Simulation summary

Within r2SCAN meta-GGA, Hf₂Zr (space group Immm) is found to have a ΔE_f of 0.00 eV/atom.
CsNi₂As₂ (space group C2/c) was studied in r2SCAN meta-GGA, where its ΔE_f equals -0.47 eV/atom.
Within r²SCAN+U, RbMoCl₆ (space group Cm) is found to have a ΔE_f of -1.27 eV/atom.
Eu₂PO₃N (space group P2₁/m) was studied in r²SCAN+rVV10, where its ΔE_f equals -2.57 eV/atom.
Within r²SCAN+U, RbCr2F6 (space group C2/m) is found to have a ΔE_f of -2.97 eV/atom.
Within DFT (PBE), Li4CoO4 (space group Cmcm) is found to have a ΔE_f of -1.58 eV/atom.
Within r2SCAN meta-GGA, Pm₄Bi₂O₉ (space group C2/m) is found to have a ΔE_f of -2.86 eV/atom.
Within r2SCAN meta-GGA, CsZn₄AsP₂ (space group P4/mmm) is found to have a ΔE_f of -0.41 eV/atom.